{"compound": "GaAu2CaGe(100) slab", "space_group": "P4/nmm", "system": "slab thickness = 6.4 Å", "method": "WC", "density of states within about 0.2 eV of the Fermi level [states/eV per atom]": 0.605}
{"compound": "hexagonal InGaO3", "space_group": "P63/mmc", "system": "Be substituting for In, 1 in 6", "method": "MACE-MPA-0 (machine-learned potential)", "substitution energy [eV]": 0.65}
{"compound": "cubic diamond (carbon)", "system": "Ga_C, 1 out of 54", "method": "DFT-HSE06", "remark": "doubtful: it includes the strain energy of another functional's geometry", "substitution energy [eV]": 9.30}
{"compound": "GaS", "space_group": "R-3m", "system": "Co substituting for Ga, 1 in 14", "method": "PET-OMat-S+D3(BJ) (machine-learned potential)", "substitution energy [eV]": 1.93}
{"compound": "Zn2Ir2LaB", "space_group": "P4/mmm", "system": "V_La^0, 24-site supercell", "method": "HSEsol", "density of states within about 0.4 eV of the Fermi level [states/eV per atom]": 0.310}
{"compound": "SnIn(11-20) slab", "space_group": "P-6m2", "system": "slab thickness = 14.6 Å", "method": "DFT-PBEsol", "remark": "doubtful: the cells may differ in a second way, such as a distortion that only some of them made, so their differences needn't come from the stated change", "surface energy [J/m2]": 0.53}
{"compound": "Zn3ZrSc(010) slab", "space_group": "Cmcm", "system": "slab thickness = 12.7 Å", "method": "SG4", "work function [eV]": 3.06}
{"compound": "MnRhCoGa", "space_group": "F-43m", "system": "(110) surface, 6.2 Å film", "method": "DFT-r2SCAN", "remark": "doubtful", "surface energy [J/m2]": 1.92}
{"compound": "Pb3Zr2TiO9", "space_group": "Amm2", "system": "neutral Zr vacancy, 30-atom cell, from the pure elements", "method": "TPSS", "remark": "doubtful: it includes the strain energy of another functional's geometry", "formation energy [eV]": 13.49}
{"compound": "MoNb3S7Se", "space_group": "R3m", "system": "V_Nb^0 (site 3 of 3), 36-site supercell", "method": "rVV10", "density of states within about 0.4 eV of the Fermi level [states/eV per atom]": 0.491}
{"compound": "TiVMo6", "space_group": "P4/mmm", "method": "r²SCAN+D3(BJ)-ATM", "density of states within about 0.4 eV of the Fermi level [states/eV per atom]": 0.615}
{"compound": "Au2Sr4N(100) slab", "space_group": "I4/mmm", "system": "slab thickness = 7.6 Å", "method": "DFT-PBEsol", "work function [eV]": 2.59}
{"compound": "sodalite-type tetracalcium trialuminate", "system": "In_Ca, 1 out of 8", "method": "DD-RSH-CAM", "calculated gap between filled and empty levels [eV]": 3.065, "net spin moment of the cell [μB]": 1, "largest spin moment on one atom [μB]": 0.348}
{"compound": "Zn2MgTe3(110) slab", "space_group": "C222_1", "system": "slab thickness = 5.9 Å", "method": "AM05", "remark": "doubtful: it includes the strain energy of another functional's geometry", "surface energy [J/m2]": 0.29}
{"compound": "CaCsSbCl6(11-20) slab", "space_group": "P312", "system": "slab thickness = 14.0 Å", "method": "DFT-r2SCAN", "ionization potential [eV]": 6.87}
{"compound": "Al8C3N4", "space_group": "R-3m", "system": "S_N (site 2 of 2), 1 out of 12", "method": "DFT-HSE06", "density of states within about 0.4 eV of the Fermi level [states/eV per atom]": 0.074}